Computed values

the reaction RuO(EtCp)* → Ru(EtCp)* + O* on Ru(10-15) precovered with 11.8 O per nm², 1.35 nm² cell by rev-vdW-DF2 (remark: the layer rearranges into a higher form than its reference, and a lower one may exist; the search may have missed a lower arrangement of the layer) → Ru-O distance in the transition state (breaking bond) 2.51 Å, magnitude of the transition state's imaginary frequency (rigid slab) 138 cm-1, net Bader charge on the adsorbate in the transition state 0.05 e, zero-point correction to the forward barrier -0.03 eV
reaction Ru(CH3C(O)CHC(CH2)O)(acac)2* → Ru(acac)2* + CH3C(O)CHC(CH2)O* on Al/Ru-terminated RuAl(110), acac: acetylacetonate by rev-vdW-DF2 (remark: a much lower path may exist; the saddle is mainly another motion than the bond's breaking) → Ru-O distance in the transition state (breaking bond) 2.39 Å, magnitude of the transition state's imaginary frequency (rigid slab) 62 cm-1, net Bader charge on the adsorbate in the transition state -3.30 e, zero-point correction to the forward barrier -0.07 eV